DFT results

| crystal | space group | case | method | remark | result |
|---|---|---|---|---|---|
| MgCo2 | Fd-3m | spins up-up-down-down | PBEsol+SOC | - | density of states within about 0.2 eV of the Fermi level 1.666 states/eV per atom; largest spin moment on one atom 0.463 μB; largest orbital moment on one atom, in size 0.038 μB; energy relative to the parallel start 70.51 meV per Co atom |
| EuZnBi | P6_3/mmc | - | DFT (PBEsol) | - | density of states within about 0.2 eV of the Fermi level 0.660 states/eV per atom; spin polarisation near the Fermi level 38.99 %; largest spin moment on one atom 6.627 μB |
| CaPtGa6 | P4/mmm | - | DFT-LDA | - | density of states within about 0.2 eV of the Fermi level 0.316 states/eV per atom |
| Ta2MnIr2NiZn2 | P-4m2 | - | DFT-LDA | - | density of states within about 0.2 eV of the Fermi level 0.427 states/eV per atom |
| TiAu2Zn | P4/mmm | - | PBEsol+SOC | - | density of states within about 0.2 eV of the Fermi level 0.690 states/eV per atom; largest spin moment on one atom 0.634 μB; largest orbital moment on one atom, in size 0.017 μB |
| Mn2CoS2O4 | Cm | +1.6% uniaxial strain along [010], other dimensions held | DFT-LDA | - | density of states within about 0.2 eV of the Fermi level 0.420 states/eV per atom; spin polarisation near the Fermi level 72.31 %; largest spin moment on one atom 2.681 μB |
| Sc3Zn4 | I4/mmm | - | MS-PBEl | - | density of states within about 0.2 eV of the Fermi level 0.798 states/eV per atom |
| TaV2C | Cmcm | - | DFT (r2SCAN) | - | density of states within about 0.2 eV of the Fermi level 0.386 states/eV per atom |
| Ti5Rh4Al | P4/mmm | on the lattice of Ti5Mo4Al | DFT-LDA | - | density of states within about 0.2 eV of the Fermi level 1.320 states/eV per atom |
| MgY3Ga2 | P4/mmm | - | vdW-DF2 | - | density of states within about 0.2 eV of the Fermi level 0.713 states/eV per atom |
| Pt3CuSi6 | R-3m | - | SCAN+rVV10 | - | density of states within about 0.2 eV of the Fermi level 0.202 states/eV per atom |
| ordered TiP0.5Sb0.5 | P6_3/mmc | -2% uniaxial strain along [11-20] | MVS | - | density of states within about 0.2 eV of the Fermi level 0.334 states/eV per atom |
| NpIr2Si2 | P4/nmm | - | r2SCAN+SOC | not the ground state | density of states within about 0.2 eV of the Fermi level 0.616 states/eV per atom; largest spin moment on one atom 3.320 μB; largest orbital moment on one atom, in size 2.308 μB |
| Sc5Si4 | C2/m | - | DFT (PBEsol) | - | density of states within about 0.2 eV of the Fermi level 0.671 states/eV per atom; shear modulus (Hill average) 66.28 GPa; Young's modulus (Hill average) 162.6 GPa; Poisson's ratio (Hill average) 0.227; longitudinal speed of sound in a polycrystal 7.421 km/s; transverse speed of sound in a polycrystal 4.411 km/s |
| ordered In0.5Al1.5AsBi | P3m1 | on the lattice of InAl3As2Sb2 | DFT (r2SCAN) | - | density of states within about 0.2 eV of the Fermi level 0.096 states/eV per atom |
| MoCo5 | Cmmm | - | DFT (r2SCAN) | - | density of states within about 0.2 eV of the Fermi level 0.923 states/eV per atom; spin polarisation near the Fermi level -30.67 %; shear modulus (Hill average) 102.5 GPa; Young's modulus (Hill average) 264.3 GPa; largest spin moment on one atom 1.762 μB; Poisson's ratio (Hill average) 0.289 |
| NbTiMoS6 | P3m1 | -1% biaxial strain in the (0001) plane | GFN1-xTB (tight binding) | doubtful: it relaxed to a cell whose proportions differ from the given one's by over 8% | density of states within about 0.2 eV of the Fermi level 0.681 states/eV per atom; energy relative to the unstrained cell 1.574 meV/atom; mean in-plane stress, positive in tension -1.780 GPa |
| MoNi3 | P6_3/mmc | - | DFT (PBEsol) | - | density of states within about 0.2 eV of the Fermi level 1.036 states/eV per atom |
| WSe3 | Pm-3m | - | r2SCAN+rVV10 | - | density of states within about 0.2 eV of the Fermi level 0.666 states/eV per atom; mean Fermi velocity 5.882 10⁵ m/s |
| Fe2Co5Ni | I4/mmm | -3% uniaxial strain along [001], other dimensions held | hybrid DFT (HSE06) | doubtful: the cells may be in different spin or electronic states, so their differences needn't come from the stated change | density of states within about 0.2 eV of the Fermi level 0.402 states/eV per atom; spin polarisation near the Fermi level -47.78 %; largest spin moment on one atom 3.136 μB |
| MnCoB2 | Pmc21 | at 6 GPa | DFT-LDA | - | density of states within about 0.2 eV of the Fermi level 0.911 states/eV per atom; spin polarisation near the Fermi level 11.46 %; largest spin moment on one atom 0.551 μB |
| CsCoS2 | Immm | -1.5% biaxial strain in the (100) plane | DFT (PBEsol) | - | density of states within about 0.2 eV of the Fermi level 0.700 states/eV per atom; spin polarisation near the Fermi level -33.22 %; largest spin moment on one atom 0.459 μB; energy relative to the unstrained cell 1.931 meV/atom; mean in-plane stress, positive in tension -0.691 GPa |
| Cr6InSi | Pm-3 | +2% biaxial strain in the (001) plane, other dimensions held | DFT (PBEsol) | - | density of states within about 0.2 eV of the Fermi level 0.650 states/eV per atom; energy relative to the unstrained cell 14.51 meV/atom; mean in-plane stress, positive in tension 9.075 GPa |
| Sn5C3Ge2 | P3m1 | +1.12% shear strain between [1-100] and [11-20] | DFT (PBEsol) | doubtful | density of states within about 0.2 eV of the Fermi level 0.172 states/eV per atom; energy relative to the unstrained cell 0.395 meV/atom |